## IrSn₂ (Fm-3m)
DFT (PBEsol) results
theoretical density: 11.15 g cm⁻³
mean nearest-neighbor separation: 2.749 Å
cell length a: 6.349 Å
average of the 8 shortest interatomic distances from the Ir site: 2.749 Å
expt.: a = 6.34 Å (fluorite, 298 K)

## CuZn₂O₃ (I4/mmm)
DFT (PBEsol) results
theoretical density: 7.005 g cm⁻³
mean nearest-neighbor separation: 2.111 Å
cell length a: 3.003 Å
lattice parameter c: 12.74 Å
average of the 6 shortest interatomic distances from the Cu site: 2.121 Å

## ordered Mg₂Sn₀.₅Ge₀.₅ (P4/mmm)
DFT (PBEsol) results
theoretical density: 3.408 g cm⁻³
mean nearest-neighbor separation: 2.811 Å
average distance from Ge to its 8 nearest neighbors: 2.798 Å
average distance from Sn to its 8 nearest neighbors: 2.877 Å

## WTiC2 (Pmm2)
DFT (PBEsol) results
theoretical density: 10.20 g cm⁻³
mean nearest-neighbor separation: 2.164 Å
cell length a: 2.780 Å
cell length b: 2.928 Å
lattice parameter c: 5.115 Å
average of the 6 shortest interatomic distances from the Ti site: 2.221 Å

## rocksalt RbF
DFT (PBEsol) results
theoretical density: 3.931 g cm⁻³
mean nearest-neighbor separation: 2.805 Å
cell length a: 5.609 Å
average of the 6 shortest interatomic distances from the F site: 2.805 Å
expt.: density = 3.74 g/cm³ (rock-salt), a = 5.64 Å (298 K)

## Hf4CN3 (Pm-3m)
DFT (PBEsol) results
theoretical density: 13.82 g cm⁻³
mean nearest-neighbor separation: 2.260 Å
cell length a: 4.519 Å
average distance from C to its 6 nearest neighbors: 2.260 Å
average distance from N to its 6 nearest neighbors: 2.260 Å

## AlBAs₂ (P-4m2)
DFT (PBEsol) results
theoretical density: 4.318 g cm⁻³
mean nearest-neighbor separation: 2.216 Å
cell length a: 3.646 Å
lattice parameter c: 5.428 Å

## face-centered cubic Pt
DFT (PBEsol) results
theoretical density: 21.57 g cm⁻³
mean nearest-neighbor separation: 2.769 Å
cell length a: 3.916 Å
average of the 12 shortest interatomic distances from the Pt site: 2.769 Å
expt.: density = 21.45 g/cm³ (pure), a = 3.924 Å (fcc)

## rock-salt ScSb (Fm-3m), -1% biaxial strain in the (110) plane
DFT (PBEsol) results
theoretical density: 5.734 g cm⁻³
mean nearest-neighbor separation: 2.873 Å
shortest bond length from Sc to its first coordination sphere: 2.873 Å
first-shell Sc bond distance (max.): 2.899 Å
(110) out-of-plane strain: 0.794 %

## YCd (Pm-3m)
DFT (PBEsol) results
theoretical density: 6.651 g cm⁻³
mean nearest-neighbor separation: 3.196 Å
cell length a: 3.691 Å
average of the 8 shortest interatomic distances from the Cd site: 3.196 Å
expt.: a = 3.719 Å (CsCl type, 298 K)

## ZnGa₂O₄ spinel
DFT (PBEsol) results
theoretical density: 6.129 g cm⁻³
mean nearest-neighbor separation: 1.980 Å
cell length a: 8.352 Å
average of the 6 shortest interatomic distances from the Ga site: 1.997 Å
expt.: density = 6.1544 g/cm³, a = 8.331 Å (spinel, single crystal)

## ordered AlP₀.₅As₀.₅ (I-42d)
DFT (PBEsol) results
theoretical density: 3.066 g cm⁻³
mean nearest-neighbor separation: 2.395 Å
cell length a: 5.575 Å
lattice parameter c: 11.14 Å
average of the 4 shortest interatomic distances from the Al site: 2.414 Å